First-principles data

According to r2SCAN+rVV10, MoHfSe3Te (space group P3m1, no. 156) (in the unit cell of TiMoSe3Te) has a density of states N(E) averaged over approximately EF ± 0.2 eV of 0.206 states/eV per atom.